Simulation summary

orthorhombic Fe6In2SnPb3 (Imm2) / DFT (r2SCAN) (remark: not the ground state) / average distance d_avg from Pb to the 6 nearest atoms: 2.807 Å
monoclinic Ba2SnPb3Te6 (Cm) / DFT (r2SCAN) / average distance d_avg from Pb to the 6 nearest atoms: 3.299 Å / average distance d_avg from Sn to the 6 nearest atoms: 3.251 Å